Calculated properties

Calculations on LuMn6Ge6 (P6/mmm) with r²SCAN yield a volume-normalized absorption cross section of a small nanosphere in water (400–700 nm) of 12 μm²/μm³ and a volume-normalized absorption cross section of a small nanosphere in water (700–1350 nm) of 4.0 μm²/μm³. With r2SCAN+rVV10, we obtain for Ni2CrTe3 (P21/m) a C44 of 30.0 GPa, a C55 of 19.2 GPa, a C66 of 17.3 GPa, a C15 of 3.6 GPa, a C25 of 0.7 GPa and a C35 of 18.0 GPa. Calculations on Ba2BiScO6 (Fm-3m) with r²SCAN yield a Sc 3d PDOS per atom integrated over occupied states of 1.3, a barycentre of the filled part of the Sc 3d band referenced to the valence band edge Ev of -2.31 eV, an O 2p PDOS per atom integrated over occupied states of 5.1 and a barycentre of the filled part of the O 2p band referenced to the valence band edge Ev of -1.58 eV. With r²SCAN, we obtain for Y6Si2AsS3 (C2/m) an Im ε_inter at ħω = 0.5 eV of 1.4, an Im ε_inter at ħω = 0.75 eV of 3.2, an Im ε_inter at ħω = 1 eV of 6.6, an Im ε_inter at ħω = 1.25 eV of 8.9, an Im ε_inter at ħω = 1.5 eV of 10 and an Im ε_inter at ħω = 2 eV of 8.8. With r²SCAN, we obtain for SrAg4In8 (I4/mmm) (remark: metallic, and in good metals electrons carry most of the heat) a κe (Wiedemann–Franz, 300 K) of 31 W/(m·K), a bulk modulus divided by modulus of rigidity of 3.21, a longitudinal wave speed cL of 3.20 km s⁻¹, a transverse sound velocity of 1.50 km s⁻¹, an average speed of sound of 1.69 km s⁻¹, a Debye temperature TD of 177 K and a κL,min of 0.43 W/(m·K). Calculations on Sr3La (P6_3/mmc) with r²SCAN yield a mean Bader charge on strontium atoms of 0.70 e and a mean Bader charge on lanthanum atoms of -2.10 e. With r²SCAN, we obtain for Hf3TcRu2 (P4/mmm) a PDOS(EF) of hafnium 5d orbitals per eV per atom of Hf of 0.21, a PDOS(EF) of technetium 4d orbitals per eV per atom of Tc of 0.48 and a PDOS(EF) of ruthenium 4d orbitals per eV per atom of Ru of 0.20. Calculations on Pr2ZnMnO6 (C2/m) with r2SCAN+U shifted to the HSE06 gap (remark: 4f levels left out) yield a photon energy at which the direct absorption coefficient reaches 1 μm⁻¹ of 3.67 eV, a calculated blueshift of the absorption onset from the bandgap of 0.20 eV, a photon energy at which the direct absorption coefficient reaches 10 μm⁻¹ of 3.91 eV, a direct contribution to the absorption coefficient at 589 nm of 0.00 per μm and a theoretical maximum power conversion efficiency of a 0.5 μm thick solar cell from direct absorption of 0.6 %. With r²SCAN, we obtain for NbSe4 (P4/mcc) an Im ε_inter at ħω = 0.5 eV of 13, an Im ε_inter at ħω = 0.75 eV of 2.8, an Im ε_inter at ħω = 1 eV of 1.3, an Im ε_inter at ħω = 1.25 eV of 3.0, an Im ε_inter at ħω = 1.5 eV of 11 and an Im ε_inter at ħω = 2 eV of 10. Calculations on Ni4AgIn (F-43m) with r²SCAN yield a Curie temperature TC of 173 K, a mean-field transition temperature TMF of 246 K, a θCW of 246 K and a magnon energy bandwidth of 531 meV. Calculations on HoNi2P2 (I4/mmm) with r²SCAN yield a bare Drude plasma energy of 4.31 eV, a minimum principal-axis bare plasma energy ħω_p,min of 4.09 eV, a first (lowest) plasmon energy of 18.84 eV, a percentage of solar radiation absorbed by an opaque slab of 48 %, a T_lum (film thickness 10 nm) of 33 % and a width of the hyperbolic region of 0.00 eV. With r2SCAN+rVV10, we obtain for Ho(C2O4)F·4H2O (C2/c) a conduction-band effective mass 2° off the bc-plane normal of 19 mₑ, an electron mass parallel to the b-axis of 25 mₑ and a me* (2° from [001]) of 44 mₑ. Calculations on C24H38N6O4P2PdS4 (P-1) with r2SCAN+rVV10 shifted to the HSE06 gap yield a long-wavelength refractive index of 1.79, an optical dielectric constant of 3.19, a RI at 589 nm of 1.84, a birefringence in the long-wavelength limit of 0.333, a birefringence at 589 nm of 0.405 and a constringence of 18. Calculations on Sr2Cu4ZnSi3 (P-4m2) with r²SCAN yield an Im ε_inter at ħω = 0.5 eV of 61, an Im ε_inter at ħω = 0.75 eV of 31, an Im ε_inter at ħω = 1 eV of 28, an Im ε_inter at ħω = 1.25 eV of 21, an Im ε_inter at ħω = 1.5 eV of 17 and an Im ε_inter at ħω = 2 eV of 11. With r²SCAN, we obtain for Mg4Pd2Zn (P4/mmm) a width of the hyperbolic region of 0.00 eV and a mean imaginary part of the interband dielectric function from 800 to 2500 nm of 36. With r²SCAN, we obtain for W4SiB (P4/mcc) a modulus of elasticity in shear of 162 GPa, a tensile modulus of 416 GPa, a negative ratio of transverse to axial strain of 0.28, a density of 16.1 g cm⁻³, a bulk modulus (K) of 319 GPa and a universal anisotropy index A^U of 0.03. Calculations on Co2PtSb6 (P-31m) with r²SCAN yield a minimum cobalt–antimony bond distance d_min of 2.50 angstrom and a minimum platinum–antimony bond distance d_min of 2.69 angstrom. Calculations on C18H20Cu2I2N2O4S2 (P-1) with r2SCAN+rVV10 shifted to the HSE06 gap yield a calculated blueshift of the absorption onset from the bandgap of 0.10 eV, a photon energy at which the direct absorption coefficient reaches 10 μm⁻¹ of 4.15 eV, a direct contribution to the absorption coefficient at 589 nm of 0.86 per μm and a theoretical maximum power conversion efficiency of a 0.5 μm thick solar cell from direct absorption of 23.3 %. Calculations on ordered Hf0.5Ti0.5Zn3 (P-6m2) with r²SCAN yield a density of electronic states at εF of 0.51 per eV per atom. With r²SCAN, we obtain for La5CoIrAu2 (Cmc2_1) a Bader volume averaged over La sites of 24.7 Å^3, a Bader volume averaged over Co sites of 21.4 Å^3, a Bader volume averaged over Ir sites of 30.1 Å^3 and a Bader volume averaged over Au sites of 36.3 Å^3. Calculations on CsBe2ScF8 (R-3) with r²SCAN yield a magnitude of CQ(Be) of 0.513 MHz, a highest nuclear quadrupole resonance frequency of beryllium of 0.256 MHz, an electric field gradient Vzz at Sc of -0.42 ×10²¹ V/m², a η of the EFG at Sc of 0.00, a magnitude of CQ(Sc) of 2.24 MHz and a highest nuclear quadrupole resonance frequency of scandium of 0.480 MHz. Calculations on La10Sn3P3 (P-62m) with r²SCAN yield an Im ε_inter at ħω = 3 eV of 12 and an Im ε_inter at ħω = 5 eV of 7.9. Calculations on La3Mg2Pd4 (C2/m) with r²SCAN yield a volume-normalized absorption cross section of a small nanosphere in water (400–700 nm) of 24 μm²/μm³ and a volume-normalized absorption cross section of a small nanosphere in water (700–1350 nm) of 5.6 μm²/μm³. Calculations on ordered Mn3Ga0.5Al0.5 (P4/mmm) with r²SCAN yield a cell volume per atom of 14.2 Å³ per atom.